First-principles data

Calculations on the reaction N-AlMeCl* + H → N-AlCl* + CH4 (ligand's removal by a hydrogen atom; following N-H* + AlMe2Cl → N-AlMeCl* + CH4; the grafted Al is bonded to one N and one NH2 of the surface) on AlN(10-10) slab whose top Al atoms each carry one NH2 and whose top N atoms each carry one H (0.93 nm² surface cell) with r2SCAN+rVV10 (remark: not checked against measurements) yield an activation barrier (from the adsorbed state) of 0.78 eV, a transition-state energy (relative to the separated reactants) of 0.65 eV, a reverse barrier (from the adsorbed products) of 2.09 eV and an overall barrier (largest rise from any state to a later one, desorption included) of 0.78 eV. Calculations on the reaction In(CH3)3(g) → In(CH3)2* + CH3* (dissociative adsorption; In(CH3)2 goes to the P atom and CH3 to the In atom) at two top atoms that face each other across a trough (bare In and bare P) on clean (110) InP (1.47 nm² surface cell) with r2SCAN+rVV10 (remark: this method missed its lab check on barriers; a barrierless path may exist; a higher saddle may lie on the way; a lower path may exist; the saddle covers only a later part of the step; the saddle may be that of another motion) yield an activation barrier (from the start of the path) of 0.16 eV and a transition-state energy (relative to the separated reactants) of -1.34 eV.